Calculated properties

Q: What does r²SCAN give for NbRh3 in Pm-3m?
A: The ΔEf is -0.58 eV/atom.

Task: estimate the LDA result for GeSY in P4/nmm, No. 129 (remark: doubtful: it includes the strain energy of another functional's geometry).
Answer: ΔEf -1.56 eV/atom

Task: estimate the r²SCAN result for AlC₂Ta₂Zr₃ in P3m1, No. 156.
Answer: ΔEf -0.55 eV/atom

Q: What does r²SCAN give for Al₂LaPdPt in P4/nmm, No. 129?
A: The ΔEf is -1.08 eV/atom.

Q: What does PBEsol give for ordered Mg₀.₄Cd₀.₄Hg₀.₂Se₀.₂Te₀.₈ in C2, No. 5?
A: The ΔEf is -0.56 eV/atom.

Q: What does PBEsol give for VWPd4 in P4/mmm?
A: The ΔEf is -0.18 eV/atom.

Task: estimate the rev-vdW-DF2 result for CHf₂N₂Nb in I4mm, No. 107 (remark: doubtful: it includes the strain energy of another functional's geometry).
Answer: ΔEf -1.50 eV/atom

Q: What does PBEsol give for Fr5Br2I3 in C2/m?
A: The ΔEf is -1.69 eV/atom.

Q: What does LDA give for O₃RuSr in P6₃/mmc, No. 194 (remark: doubtful: it includes the strain energy of another functional's geometry)?
A: The ΔEf is -2.27 eV/atom.

Task: estimate the rVV10 result for ZrTiN in Pmmn (remark: doubtful: it includes the strain energy of another functional's geometry).
Answer: ΔEf -1.24 eV/atom

Task: estimate the HSE06 result for CaGa₄Ir in Pmma, No. 51 (remark: doubtful: it includes the strain energy of another functional's geometry).
Answer: ΔEf -0.59 eV/atom

Task: estimate the LDA result for NO₃Y₈ in C222, No. 21 (remark: doubtful: it includes the strain energy of another functional's geometry).
Answer: ΔEf -2.04 eV/atom

Task: estimate the PBEsol result for LaN₂OTa in Pmc2₁, No. 26.
Answer: ΔEf -2.08 eV/atom

Task: estimate the HSE06+D3(BJ) result for ReTe₄W in P1̄, No. 2 (remark: doubtful: it includes the strain energy of another functional's geometry).
Answer: ΔEf -0.09 eV/atom

Q: What does LDA give for ordered HgSi₀.₅Ge₀.₅O₃ in R3̄, No. 148 (remark: doubtful: it includes the strain energy of another functional's geometry)?
A: The ΔEf is -1.58 eV/atom.

Q: What does PBEsol+D3(BJ) give for Ba2CuAg3O4 in C2/m?
A: The ΔEf is -1.29 eV/atom.

Q: What does HSE06 give for ordered SnSe₀.₂₅S₀.₇₅Te in Cm, No. 8 (remark: doubtful: it includes the strain energy of another functional's geometry)?
A: The ΔEf is -0.20 eV/atom.

Task: estimate the optB88-vdW result for TaRuSi in Pnma (remark: doubtful: it includes the strain energy of another functional's geometry).
Answer: ΔEf -0.54 eV/atom

Task: estimate the optB86b-vdW result for Sr2CaAu in Pnma (remark: doubtful: it includes the strain energy of another functional's geometry).
Answer: ΔEf -0.45 eV/atom

Q: What does HSE06 give for Co₇Ge₈Ir in R3, No. 146 (remark: doubtful: it includes the strain energy of another functional's geometry)?
A: The ΔEf is 0.02 eV/atom.

Q: What does r²SCAN-L give for Nb3VMo2Si4 in Amm2 (remark: doubtful: it includes the strain energy of another functional's geometry)?
A: The ΔEf is -0.47 eV/atom.

Task: estimate the r²SCAN+rVV10 result for AgHfInPd in F4̄3m, No. 216.
Answer: ΔEf -0.43 eV/atom

Q: What does r²SCAN give for IrTi₂Zr in Ama2, No. 40?
A: The ΔEf is -0.52 eV/atom.

Q: What does SCAN give for ordered Hf₀.₅Ti₀.₅B₂ in I4̄m2, No. 119 (remark: doubtful: it includes the strain energy of another functional's geometry)?
A: The ΔEf is -1.01 eV/atom.

Task: estimate the HSE06 result for Li2TiF6 in P-31m.
Answer: ΔEf -3.40 eV/atom

Task: estimate the WC result for Al2GeS in I-42d (remark: doubtful: it includes the strain energy of another functional's geometry).
Answer: ΔEf -0.42 eV/atom

Q: What does optB88-vdW give for ordered HfTe₀.₅Se₀.₅ in Pc, No. 7 (remark: doubtful: it includes the strain energy of another functional's geometry)?
A: The ΔEf is -0.79 eV/atom.

Task: estimate the PBEsol+SOC result for HfMgSb in P4/nmm, No. 129 (remark: doubtful: it includes the strain energy of another functional's geometry).
Answer: ΔEf -0.46 eV/atom

Task: estimate the PET-MAD-S 1.6 (machine-learned potential) result for SrZnSn2 in P21/m.
Answer: ΔEf -0.47 eV/atom

Task: estimate the PBEsol result for CrRu₃Ta₂ in R3̄m, No. 166.
Answer: ΔEf -0.13 eV/atom

Q: What does BEEF-vdW give for Al₂Co₃Ti₅ in P4/mmm, No. 123 (remark: doubtful: it includes the strain energy of another functional's geometry)?
A: The ΔEf is -0.36 eV/atom.

Task: estimate the PBEsol result for ordered Cd₀.₂₅Zn₀.₇₅Se₀.₂₅S₀.₅Te₀.₂₅ in Imm2, No. 44.
Answer: ΔEf -0.59 eV/atom